Calculated properties

Within RPBE, H diffusion along the (10-11)[1-210] symmetric tilt grain boundary in hcp Ru (remark: the same calculation in r2SCAN missed its lab check) is found to have an energy of the segregated solute minus that at its most stable site in bulk Ru of -0.05 eV.